When cyclo-CH2CH2CH2CH2CH/Ti5Si3(0001) (Si/Ti termination) is calculated with rev-vdW-DF2 (remark: the program warned about an electronic state), the shortest interfacial C–Ti bond, adsorbate C to surface Ti is 2.40 Å, the shortest interfacial H–Ti bond, adsorbate H to surface Ti is 1.99 Å and the d_max(C-C) within the adsorbate is 1.57 Å.